bare W(110), reaction AlMe3 → C3H8Al* + H* (by C-H scission; AlMe3 = trimethylaluminium) at a full inhibitor layer of bis(dimethylamino)dimethylsilane (bound by SiMe2(NMe2)2 → SiC4H12N* + C2H6N*; 1.3 per nm²), 1.48 nm² cell, gas at 10 Pa by transition-state theory on r2SCAN+rVV10 (remark: not checked against measurements; a higher saddle may lie on the way; assumes that the H is carried off; from a constrained structure, not a true saddle; the top may be a constrained point on the way into the layer; with estimated vibrations) -> log10 of the net turnover frequency in s⁻¹ at 150 °C, neglecting competing reactions -2.3, log10 of the net turnover frequency in s⁻¹ at 250 °C, neglecting competing reactions -1.8, log10 of the net turnover frequency in s⁻¹ at 350 °C, neglecting competing reactions -1.4